{"compound": "Bi_6 cluster on monolayer MoSe2", "system": "lowest-energy 2D structure, lying flat", "method": "r²SCAN+rVV10", "remark": "the flat form isn't level", "minimum Bi–Bi distance within the cluster [Å]": 2.85, "distance to the nearest surface Se atom [Å]": 3.03, "net Bader charge of the cluster [e]": 0.30, "μ_spin(cluster), Hirshfeld [μ_B]": 0.2, "cluster adhesion energy referenced to the unrelaxed gas-phase cluster in its supported shape (positive means bound) [eV]": 1.30}
{"compound": "6-atom Bi cluster on the bare TaC(100) surface", "system": "most stable structure that is 3D or stands on the surface", "method": "r²SCAN+rVV10", "minimum Bi–Bi distance within the cluster [Å]": 3.13, "distance to the nearest surface C atom [Å]": 2.32, "net Bader charge of the cluster [e]": -0.09, "μ_spin(cluster), Hirshfeld [μ_B]": 0.0, "cluster adhesion energy referenced to the unrelaxed gas-phase cluster in its supported shape (positive means bound) [eV]": 8.10}